Computed values

When wurtzite GaN alloyed with Sc at 8.33% of the cation sites ((0001) film at +1% biaxial strain, one quasi-random Ga44Sc4N48 cell, uniform polarization reversal through the layered hexagonal structure) is calculated with r2SCAN+rVV10, the transition-state cell volume normalized per cation site is 22.30 Å³, the (c/a)_TS is 1.517 and the calculated band gap (at the transition state) is 2.3 eV.

When an O atom (bonded to 1 In, 1 Ga and 1 Zn; 2.81 Å from the defect) at interstitial H (charge +1; as a hydroxyl; nearest metals Zn at 2.3 Å, Ga at 2.4 Å, Zn at 2.4 Å, In at 2.6 Å and Zn at 2.7 Å) in amorphous InGaZnO$_4$ quenched at 3 K/ps is calculated with r2SCAN (remark: not checked against measurements; a learned potential made the glass; without the cell's charged background, about 0.2 eV higher per unit of positive charge; with the core hole its sign may differ), the initial-state O 1s core-level binding energy shift relative to the O average in the defect-free film is -0.41 eV and the initial-state chemical shift of the O 1s XPS binding energy from the same atom's defect-free value is 0.01 eV.

We ran transition-state theory with Eckart tunneling on PBE0-D3(BJ)//ωB97X-D3(BJ) on the gas-phase reaction Hf(CH3O)(MeCp)2(CH3) + SiH3NHSiH3 → Hf(N(SiH3)2)(CH3O)(MeCp)2 + CH4 (second reactant: a molecular model of an imide bridge; surface modeled: silicon nitride) (remark: not checked against measurements) and found that its log₁₀ of the second-order rate constant (cm³ molecule⁻¹ s⁻¹) in the infinite-pressure limit at 100 °C is -28.9, its log₁₀ of the second-order rate constant (cm³ molecule⁻¹ s⁻¹) in the infinite-pressure limit at 200 °C is -26.6, its log₁₀ of the second-order rate constant (cm³ molecule⁻¹ s⁻¹) in the infinite-pressure limit at 300 °C is -25.1 and its log₁₀ of the second-order rate constant (cm³ molecule⁻¹ s⁻¹) in the infinite-pressure limit at 400 °C is -23.9.

We ran r2SCAN ΔSCF on a metal with a share of the trapped electrons at interstitial H (charge -1; with two electrons trapped on metals) in amorphous In-Ga-Zn oxide (In:Ga:Zn = 1:1:4) (remark: not checked against measurements; a learned potential made the glass; without the cell's charged background, about 0.2 eV higher per unit of positive charge; most sites may ionize in a larger cell; some sites include a lasting rearrangement of the glass; most sites are probably less stable than at charge +1) and found that its ΔE$_B$(Zn 2p) relative to the Zn average in the defect-free film (mean of 9 sites where the atom is Zn) is -0.11 eV, its Zn 2p BE shift vs. the defect-free film's Zn mean (lowest of 9 Zn sites) is -0.61 eV and its Zn 2p core-level binding energy shift relative to the Zn average in the defect-free film (maximum over 9 sites where the atom is Zn) is 0.27 eV.

We ran r2SCAN+rVV10 on wurtzite GaN with Ta replacing Ga at the 180° domain wall on (21$\bar{3}$0) (an IDB* with a kink every 2½ cells, whose step moves those kinks, charge +2, one defect per 87 Å² of wall) (remark: not checked against measurements; uncorrected for its images' field, which can attract the wall) and found that its E$_b$ to the domain wall (positive if attractive) is 0.203 eV and its unsigned energy difference of the defect between the two domains is 0.000 eV.

We ran ωB97M-V//r2SCAN+rVV10 on the reaction Ru(chd)(CO)3 → Ru(chd)(CO)2* + CO (Ru(chd)(CO)3 = tricarbonyl(1,3-cyclohexadiene)ruthenium) at a full inhibitor layer of (dimethylamino)trimethylsilane (bound by SiMe3(NMe2) + H* → SiC3H9* + C2H7N; 2.8 per nm²), less one molecule per cell, on a-SiO$_2$ (4.1 OH/nm²) (1.45 nm² cell) (remark: not checked against measurements; a product has no bond to the surface, and might desorb; one patch of a glass that a learned potential made; the slab has a lower form) and found that its ΔE$_{rxn}$ (separated reactants → adsorbed products) is 0.53 eV and its ΔE$_r$ for non-interacting reactants going to non-interacting products is 0.76 eV.

We ran RPBE//rev-vdW-DF2 on cleavage of acac* into CH$_3$CCHC(CH$_3$)O* and O* on Co/Si-terminated CoSi(100) (acac: acetylacetonate) (remark: not checked against measurements) and found that its energy change of the surface reaction, each species adsorbed on its own is 0.26 eV.

When tetragonal Mo5Si3 in I4/mcm is calculated with r2SCAN+rVV10//rev-vdW-DF2, the formation energy from the elements is -0.4 eV atom⁻¹. When it is measured, the formation enthalpy is -310 kJ/mol, or -0.4016 eV/atom (tetragonal, 298 K).

When the gas-phase reaction InFCl2 → InFCl + Cl is calculated with a collision-limit estimate on PBE0-D3(BJ) (remark: not checked against measurements), the maximum possible log10 k∞ at 200 °C, k∞ in s⁻¹ is -21.5, the maximum possible log10 k∞ at 300 °C, k∞ in s⁻¹ is -14.8 and the maximum possible log10 k∞ at 400 °C, k∞ in s⁻¹ is -10.1.

We ran LDA on Si-doped wurtzite GaN with Si on 18.8% of cation sites and charge-compensating vacancies on 6.25% of cation sites (stress-free, one quasi-random Ga36Si9N48 cell) (remark: not checked against measurements) and found that its longitudinal bulk acoustic wave velocity along the c axis, open circuit is 8.26 km s⁻¹.

When SiF$_2$I* → SiFI* + F* on the Si-terminated C54-TiSi$_2$(111) surface is calculated with RPBE//rev-vdW-DF2 (remark: not checked against measurements), the energy change of the surface reaction, each species adsorbed on its own is 0.33 eV.

We ran transition-state theory with Eckart tunneling on ωB97M-V//ωB97X-D3(BJ) on the gas-phase reaction Si(CH3)3(NHSi(CH3)3) + SiH(OSiH3)3 → SiH(CH3)3 + Si(CH3)3(NHSi(OSiH3)3) (second reactant: a molecular model of a hydride; surface modeled: silica) (remark: not checked against measurements) and found that its log10 of the per-collision reaction probability at 100 °C in the high-pressure limit is -26.5, its log10 of the per-collision reaction probability at 200 °C in the high-pressure limit is -22.7, its log10 of the per-collision reaction probability at 300 °C in the high-pressure limit is -20.2 and its log10 of the per-collision reaction probability at 400 °C in the high-pressure limit is -18.4.

When the gas-phase dissociative ionization e⁻ + MoOS → MoO + S⁺ + 2 e⁻ is calculated with r2SCAN-D4//ωB97X-D3(BJ) (remark: not checked against measurements), the thermodynamic threshold (T = 0 K) is 15.29 eV.

When gaseous WCl2Br (name: bromodichlorotungsten) is calculated with ωB97M-V//ωB97X-D3(BJ) (remark: the doublet is spin-contaminated, so the true gap may differ much), the E$_{el}$(doublet) − E$_{el}$(quartet) is 0.48 eV.

When C$_2$H$_6$ adsorbed on CH$_3$-terminated Si(111), with one CH$_3$ on each top Si atom (coverage 0.87 per nm², intact) is calculated with rev-vdW-DF2//r2SCAN+rVV10 (remark: not checked against measurements), the adsorption energy E$_{ads}$ (negative = exothermic) is -0.15 eV.

When an unsupported (110) nanosheet comprising 6 cationic layers of t-HfO$_2$ (P42/nmc) (indexed on a 3.6 × 3.6 × 5.2 Å cell, with 3 H2O taken up on each face per 26 Å² cell) is calculated with HSE06 on r2SCAN+rVV10 geometries (remark: not checked against measurements), the relative energy ΔE taking the bulk m-phase (P21/c) and isolated H$_2$O at 0 K as zero is 45.7 meV per cation and the energy of the parent bulk crystal relative to the bulk monoclinic (P21/c) phase is 154.7 meV per cation.

When monoclinic (P21/c) Hf0.75Zr0.25O2 with Sr on 6.25% of the cation sites and compensating vacancies on 3.12% of the O sites (stress-free, one quasi-random Hf23Zr7Sr2O62 cell) is calculated with HSE06 (remark: not checked against measurements), the calculated band gap (counting any defect levels) is 5.4 eV.

When the gas-phase protolysis Ga(C2H5)3 + HI → Ga(C2H5)2I + C2H6 is calculated with ωB97X-D3(BJ), the r_Ga–I (new bond in product 1) is 2.49 Å, the MBO(Ga–I) for the new bond in the first product is 1.05, the charge on Ga in the first product from Hirshfeld population analysis is 0.46 e, the r(H–C) for the bond formed in the second product is 1.10 Å and the BO_Mayer(H–C) of the new bond in product 2 is 0.98.

When the reaction Ta(NH)I* + H* → Ta(NH)* + HI* on N-terminated ε-TaN(10-11) is calculated with optB88-vdW//rev-vdW-DF2 (remark: the same calculation in rev-vdW-DF2 missed its lab check; only an estimate, as no saddle converged; the top lies below the separated reactants or products), the energy barrier measured from the isolated adsorbed reactants is 2.26 eV.

We ran LDA on polar orthorhombic (Pca21) ZrO$_2$ with Ti on 18.8% of the cation sites (stress-free, one quasi-random Zr26Ti6O64 cell, single domain, axis 1 the long one and 3 along the polarization as counted from fluorite) (remark: not checked against measurements) and found that its stiffness coefficient C44 is 78 GPa, its stiffness coefficient C55 is 75 GPa and its stiffness coefficient C66 is 122 GPa.

We ran PBE0-D3(BJ) on the gas-phase reaction InCl2(NHiPr) → InCl2 + NHiPr and found that its r(In-N), leaving ligand, reactant geometry is 2.005 Å, its total Wiberg-Mayer bond index to the leaving ligand is 0.95, its inverse compliance constant of the breaking bond is 252 N/m, its net charge on the dissociating ligand in the undissociated reactant from Bader analysis is -0.43 e and its electronic dissociation energy to frozen fragments is 267 kJ/mol.

We ran ωB97M-V/SMD//B3LYP-D4 on HCl attack on a GeCl$_3$-OGeH$_3$ cluster representing GeO$_2$ with Ge–O bond rupture in aqueous medium (3 further explicit waters, etchant at 1 mol/L, its parts already together, associative path) (remark: this method missed its lab check) and found that its G$_{rel}$ of the product complex (25 °C, reference: infinitely separated reactants) is 29.5 kJ/mol.

We ran PBE0-D3(BJ)/SMD//B3LYP-D4 on the aqueous oxidation of the Si-Si bond of SiH2(OH)-Si(SiH3)2GeH3 (a cluster model of SiGe) by peracetic acid (3 further explicit waters, etchant at 1 mol/L, multistep oxidation) (remark: this method missed its lab check; the change with temperature is unreliable) and found that its log₁₀(k$_{TST}$/s⁻¹) per bond (80 °C, [etchant] = 1 M) is -0.8.

We ran HSE06 on r2SCAN geometries on an O atom (bonded to 1 In and 2 Ga at 1.81 to 2.12 Å) in amorphous mixed oxide of indium, gallium and zinc in the atomic proportions 2:3:1 (defect-free, quenched sample 1) (remark: such values missed their lab check; a learned potential made the glass) and found that its C_Q (e²qQ/h) of ¹⁷O is 5.23 MHz.